Simulation summary

1. bare Rh(111), surface Rh atom (bonded to 9 Rh, and to Cl of the adsorbate; level with the adsorbate-free surface's top heavy atom; one of 3 alike) beside the adsorbed product of the step AlCl3 → AlCl2* + Cl*, coverage 1.01 per nm²: PBEsol ΔSCF on r2SCAN+rVV10 geometries (remark: its lab check passed, but had no case like this; the product may have lower forms) Rh 3d5/2 core-level binding energy relative to EF (calibrated against one experimental peak) 306.90 eV, Rh 3d5/2 relative binding energy (substrate line set to zero) -0.32 eV